First-principles data

GW (G0W0@r2SCAN) gives BiInTe in Pnma (start: r²SCAN) a calculated energy gap of 1.04 eV.